Simulation summary

Compound  Case  Theory  Average net atomic charge (Bader) per O atom bonded to it before the recoil is applied [e]
initially bare TiN(100), then modified (N replaced by 2 O: 1.4 per nm²)  recoil ejection of TiO from the surface, kick along the outward normal to the group TiO as a whole, which has 4 Ti-N and 1 Ti-O bonds to the surface and whose Ti lies 1.65 Å below the highest atom, 0.71 nm² cell at 0 K  DFT (r2SCAN)  -1.39